DFT results

Q: What does r²SCAN give for cubic Er3InN (No. 221)?
A: The Er 5d orbital occupancy per atom is 1.9, the band center ε_5d − EF of occupied Er states is -2.57 eV, the In 5s orbital occupancy per atom is 1.1, the band center ε_5s − EF of occupied In states is -6.24 eV, the In 5p orbital occupancy per atom is 2.6 and the band center ε_5p − EF of occupied In states is -2.06 eV.